HSE06 run on rhombohedral Pt4Bi3SbAs4 [#146] (remark: doubtful: it includes the strain energy of another functional's geometry) finished: formation energy referenced to the P213 phases of PtSbAs and PtBiAs = 5.657 meV atom⁻¹